{"compound": "Ca2SbH", "space_group": "P4/nmm", "method": "r²SCAN", "theoretical minimum direct band gap [eV]": 1.587}